Computed values

At the r²SCAN+rVV10 level, MoIr₂O₇ [P2₁, #4] shows a density of 8.97 g cm⁻³, a decomposition energy ΔE_d (compound minus competing phases) of 29 meV atom⁻¹, an atomization energy per atom of 5.51 eV/atom and a total DOS at the Fermi energy of 0.31 per eV per atom.
At the r²SCAN level, Ga₃YO₆ [I4₁/acd, #142] shows a density of 5.78 g cm⁻³, a decomposition energy ΔE_d (compound minus competing phases) of 96 meV atom⁻¹ and an atomization energy per atom of 5.45 eV/atom.
According to r²SCAN+U, CrGa₂O₅ [P-1, #2] has an E_f of -2.02 eV/atom.
According to r²SCAN+U, Cr₂PbBaO₅ [P4/mmm, #123] has a total magnetic moment per atom of 0.00 μ_B/atom.
At the r²SCAN+U level, Li7Mn9Rh7O32 [R3m] shows a calculated direct gap E_g^dir of 0.76 eV.
According to r²SCAN, Mn₈Ca₅Sr₃O₂₄ [Pmc2₁, #26] has a largest atomic magnetic moment of 2.41 μB, a saturation magnetic polarisation J_s of 0.00 T and an energetic preference for ferromagnetism over the lowest-lying alternative ordering of -60 meV per magnetic atom.
According to r²SCAN+rVV10, GeMoSe₅ [P2₁, #4] has a density of 5.13 g cm⁻³, a decomposition energy ΔE_d (compound minus competing phases) of 46 meV atom⁻¹ and an atomization energy per atom of 3.77 eV/atom.
At the r²SCAN level, Mn₃MoTaSi [P6₃mc, #186] shows a bulk modulus K of 214 GPa.